2H-MoS₂ (P6₃/mmc, No. 194), Ti_Mo-C_S associate, 2H polytype, at the measured lattice, charge -1, Cs symmetry, local vibrational mode: the highest of 3 by r2SCAN -> isotope shift of the harmonic wavenumber (¹³C in place of ¹²C at the defect's C) -22.0 cm-1
Co(MeCp)2 adsorbed on hydroxylated α-Al2O3(0001), with 15.3 bridging OH per nm², coverage 0.73 per nm², intact by rev-vdW-DF2//r2SCAN+rVV10 (remark: not checked against measurements) -> adsorption energy (negative if bound) -0.70 eV
α-quartz SiO2 (P3221), vacancy of O next to a vacancy of O, charge +1, spin 1/2, about C1 symmetry, nucleus: Si with 3 O at 1.62 to 1.64 Å and 1 Si at 2.41 Å, 2.41 Å from the atom with the most spin by HSE06 (remark: this charge is never the stable one) -> net spin on the atom (in its Voronoi cell) 0.119 electrons, net s spin on the atom (in its PAW sphere) 0.031 electrons, net p spin on the atom (in its PAW sphere) 0.036 electrons, net d spin on the atom (in its PAW sphere) 0.005 electrons
reaction Rh(CO)(PH₃)(g) + e⁻ → Rh(PH₃)(g) + CO⁺(g) + 2e⁻ by CCSD(T)//ωB97X-D3(BJ) (remark: not checked against measurements) -> thermochemical threshold energy at 0 K 15.76 eV
step Al(CH₃)₂ClI* + Cu* → Al(CH₃)ClI* + Cu(CH₃)* on the Al-terminated (001) facet of the θ phase of CuAl₂ by harmonic transition-state theory on rev-vdW-DF2 (remark: this method missed its lab check on barriers; the path may rise further; a lower minimum than the products' lies just after the saddle; only an estimate, as no saddle converged) -> log10 of the backward rate constant in s⁻¹ (300 °C, per site at unit coverages) 6.1
transition state for gas-phase abstraction from RuCl₄ by atomic hydrogen to give RuCl₃ and HCl, quartet path by ωB97X-D3(BJ) -> magnitude of the imaginary frequency 800 cm-1, Ru-H distance (additional bond between the two reactants) 1.60 Å, Ru-H Mayer bond order (additional bond between the two reactants) 0.65, total Hirshfeld charge on the first reactant's atoms -0.07 e, net spin population on the first reactant's atoms 3.02
RuAl (Pm3̄m, No. 221), step along [011] on the Al-terminated (100) surface, unreconstructed, one layer high, from the vicinal (5 -1 1) surface with terraces 10.5 Å wide, lowest-energy edge termination in PBEsol at midway chemical potentials, whose least coordinated atom is Al with 6 neighbours, stoichiometric, mean over the Al atoms with 9 neighbours within 3.09 Å by PBEsol -> outward displacement from the bulk site (normal to the vicinal surface) -0.17 Å, mean change in its bond lengths from the bulk -2.0 %
adsorbate-free m-WO₃(001), ligand transfer O* + SOCl2 → O-SOCl* + Cl*, which hands Cl to a top W atom (originally bonded to 5 O), 1.08 nm² cell by ωB97M-V//r2SCAN+rVV10 (remark: not checked against measurements; other bonds change too) -> reverse barrier 0.54 eV
amorphous indium gallium oxide with an atomic In:Ga ratio of 1:2, Ga atom (neighbours O at 1.79, 1.88 and 1.89 Å; nearest metal Ga at 2.73 Å; 2.04 Å from the defect) with the most spin in its sphere at an O vacancy (charge +1; the missing O was bonded to 3 Ga; nearest metals Ga at 1.8 Å, Ga at 2.0 Å, Ga at 2.2 Å, In at 3.3 Å and Ga at 3.4 Å) by LAK on r2SCAN geometries (remark: not checked against measurements; a learned potential made the glass; the isotropic part lacks core polarization; this form is never the stable one in HSE06) -> isotropic ⁶⁹Ga hyperfine coupling 1644 MHz, principal ⁶⁹Ga hyperfine value (smallest in size) 1574 MHz, principal ⁶⁹Ga hyperfine value (middle in size) 1577 MHz, principal ⁶⁹Ga hyperfine value (largest in size) 1780 MHz
F_O in amorphous Ga-Zn oxide (Ga:Zn = 5:1), at an O site originally bonded to Ga at 1.83 Å, Ga at 1.86 Å, Ga at 1.93 Å, Fermi level at the conduction band minimum, against ½F2 and ½O2 by r2SCAN (remark: a learned potential made the glass; not checked against measurements; one site in one model) -> formation energy (charge +1) 0.36 eV
a-InGaZnO₄ obtained at a quenching rate of 3 K ps⁻¹, O atom (bonded to 1 In and 2 Ga; to 1 In, 2 Ga and 1 Zn without the defect; 2.42 Å from the defect) at an O vacancy (charge 0; the missing O was bonded to 1 In and 2 Ga; nearest metals Ga at 1.7 Å, In at 1.9 Å, Ga at 2.4 Å, In at 3.3 Å and Ga at 3.4 Å) by HSE06 on r2SCAN geometries (remark: such values missed their lab check; a learned potential made the glass) -> quadrupole coupling C_Q of ¹⁷O 4.11 MHz
GaEt3 adsorbed on fluorinated monoclinic HfO2(001), with 7.6 bridging F per nm², coverage 0.95 per nm², intact by HSE06-D3//r2SCAN+rVV10 (remark: not checked against measurements; one of several forms of this termination; the surface is metastable, as it has a lower form) -> adsorption energy (negative if bound) -1.49 eV
thermal ALD of Ru on Ru(0001) from Ru(acac)3, then H2, doses: 10 Pa for 2 s then 100 Pa for 10 s, with 5 s purges, acac: acetylacetonate by a mean-field microkinetic model on r2SCAN+rVV10//rev-vdW-DF2 (worse than guessing on published processes) (remark: this model missed its lab check; the model has no sink for the precursor's carbon, so any that stays limits growth) -> lowest temperature of the ALD window (scanned from 50 to 400 °C) 300 °C
an O vacancy near the interface of amorphous SiO2 on amorphous InGaZnO4, 0.7 Å into the amorphous InGaZnO4 from interface 2 by HISS (remark: one site in one model; one charge is only metastable; the glass itself may hold the carrier; a lower structure may be missing; the same calculation in HSE06 missed its lab check) -> transition level above valence band of amorphous InGaZnO4 (+2/+1) 4.19 eV, transition level above valence band of amorphous InGaZnO4 (+2/0) 3.94 eV
diamond cubic Si (Fd-3m), interstitial Tc, charge 0, spin 1/2, about D2d symmetry, nucleus: Tc with 10 Si at 2.43 to 2.74 Å, part of the defect and with the most spin by DD-PBE0 on HSE06 geometries (remark: sensitive to the k-mesh) -> net spin on the atom (in its Voronoi cell) 0.400 electrons
the gas-phase reaction SnH3(CF3) → SnH2 + CHF3 by PBE0-D3(BJ) (remark: not checked against measurements) -> reaction enthalpy at 298 K 41.0 kJ/mol, reaction entropy at 298 K and 1 bar 149 J/(mol K)